YTe$_2$ (Immm) by r2SCAN+rVV10 → nearest-neighbour Te–Te distance 2.99 Å, NN Y–Te separation 3.04 Å
YPdZnGe$_2$ (I-4m2) by DFT (r2SCAN) → nearest-neighbour Ge–Ge distance 2.43 Å, NN Pd–Ge separation 2.52 Å, NN Zn–Ge separation 2.52 Å, NN Y–Ge separation 3.14 Å
RbNaTa2O6 (P4/mmm) by DFT (r2SCAN) → NN Ta–O separation 1.96 Å, NN Na–O separation 2.77 Å, NN Rb–O separation 2.82 Å
CoP$_4$O$_{12}$ (C2/c) by r2SCAN+U → NN P–O separation 1.49 Å, NN Co–O separation 1.93 Å
Sr$_4$Ag (Pm-3m) by DFT (r2SCAN) → NN Sr–Ag separation 3.15 Å, nearest-neighbour Sr–Sr distance 4.45 Å
AgMnIO$_6$ (P312) by DFT (r2SCAN) → NN I–O separation 1.90 Å, NN Mn–O separation 1.91 Å, NN Ag–O separation 2.43 Å
Cs2Li2PuO4 (C2/m) by r2SCAN+U → NN Li–O separation 1.99 Å, NN Pu–O separation 2.22 Å, NN Cs–O separation 3.06 Å
antifluorite potassium hexachlororhenate(IV) by r2SCAN+rVV10 → NN Re–Cl separation 2.36 Å, NN K–Cl separation 3.44 Å
Au2Al (Pnma) by DFT (r2SCAN) → NN Au–Al separation 2.64 Å
Na$_3$(NO$_3$)(SO$_4$)·H$_2$O (P2$_1$/m) by r2SCAN+rVV10 → NN H–O separation 0.97 Å, NN N–O separation 1.25 Å, NN S–O separation 1.47 Å, NN Na–O separation 2.27 Å
Ti2Zn17 (R-3m) by DFT (r2SCAN) → nearest-neighbour Zn–Zn distance 2.43 Å, NN Ti–Zn separation 2.89 Å
Ca2CuAl2 (Immm) by DFT (r2SCAN) → NN Cu–Al separation 2.55 Å, NN Ca–Al separation 3.20 Å
CsInNpCl$_6$ (P312) by r2SCAN+U → NN Np–Cl separation 2.62 Å, NN In–Cl separation 3.14 Å, NN Cs–Cl separation 3.51 Å
LaAlSn (I4$_1$md) by DFT (r2SCAN) → NN Al–Sn separation 2.61 Å, NN La–Al separation 3.46 Å
copper tetracyanonickelate (Cmcm) by r2SCAN+rVV10 → NN C–N separation 1.16 Å, NN Ni–C separation 1.83 Å, NN Cu–N separation 1.92 Å
K2BaCdBiSb (Pmc21) by r2SCAN+rVV10 → NN Cd–Bi separation 3.05 Å, NN Cd–Sb separation 3.07 Å, NN K–Bi separation 3.40 Å, NN Ba–Bi separation 3.50 Å
Ba$_2$Cu$_3$F$_{10}$ (C2/m) by DFT (r2SCAN) → NN Cu–F separation 1.88 Å, NN Ba–F separation 2.67 Å
Sc$_4$Ru$_2$CuAl (R-3m) by DFT (r2SCAN) → NN Sc–Cu separation 2.73 Å, NN Sc–Ru separation 2.77 Å, NN Sc–Al separation 2.84 Å
Zr2Ir2Al (Immm) by DFT (r2SCAN) → NN Ir–Al separation 2.52 Å, NN Zr–Ir separation 2.77 Å
YNiRh4Ga2 (P4/mmm) by DFT (r2SCAN) → NN Ni–Rh separation 2.58 Å, NN Rh–Ga separation 2.58 Å, NN Y–Rh separation 2.77 Å
Sr$_5$Al$_5$Ge (P-6m2) by DFT (r2SCAN) → nearest-neighbour Al–Al distance 2.69 Å, NN Sr–Al separation 3.30 Å, NN Sr–Ge separation 3.33 Å
NaLiTlF$_5$ (C2/c) by DFT (r2SCAN) → NN Li–F separation 1.85 Å, NN Tl–F separation 2.15 Å, NN Na–F separation 2.30 Å
YZnAl (Pnma) by DFT (r2SCAN) → NN Zn–Al separation 2.58 Å, NN Y–Zn separation 3.05 Å
Y6MgIn (Pm-3) by DFT (r2SCAN) → nearest-neighbour Y–Y distance 3.04 Å, NN Y–In separation 3.45 Å, NN Y–Mg separation 3.48 Å